First-principles data

We ran r2SCAN ΔSCF on a defect pair of a C-on-O substitution and a Ge-on-Ga substitution in beta-Ga2O3 (charge -1, on the O site with 4 Ga at 1.87 to 2.07 Å and the Ga site with 4 O at 1.84 to 1.87 Å, atom: Ga with 1 C at 1.95 Å and 5 O at 1.96 to 2.23 Å, 1.9 Å from the defect) (remark: such values missed their lab check, which had only other elements) and found that its Ga 2p BE shift referenced to the same crystallographic site in the pristine host is -1.11 eV, its Ga 2p binding energy minus its site-averaged value in the defect-free lattice is -1.15 eV, its initial-state contribution to the Ga 2p core-level shift relative to the same site in the perfect crystal is -0.83 eV and its final-state contribution to the Ga 2p core-level shift relative to the same site in the perfect crystal is -0.28 eV.